First-principles data

Task: estimate the DFT (r2SCAN) result for yttrium gallium garnet [#230] (calculated at 600 K).
Answer: frequency below which heat is carried (50%) 53 cm-1 and frequency below which heat is carried (90%) 114 cm-1